With SevenNet-l3i5+D3(BJ) (machine-learned potential), we obtain for Ga3AlPAs3 (Cm) an atomic volume of 22.1 A^3/atom.
Calculations on Zr₂CN (Pm) with DFT-r2SCAN yield an E_form of -1.40 eV per atom.